First-principles data

## CaB12C2 [Imma]
DFT-HSE06 results
computed lowest direct bandgap: 2.60 eV
bandgap calculated with spin–orbit coupling (SOC): 2.23 eV

## V2Cu2BaO8 [#2]
DFT-r2SCAN results
computed lowest direct bandgap: 1.32 eV

## LuSbI6 [C2]
DFT-HSE06 results
computed lowest direct bandgap: 3.12 eV
bandgap calculated with spin–orbit coupling (SOC): 2.72 eV
computed smallest direct gap including spin–orbit coupling (SOC): 2.80 eV

## Sr4CoTiO8 [Cmmm]
DFT-HSE06 results
computed lowest direct bandgap: 2.69 eV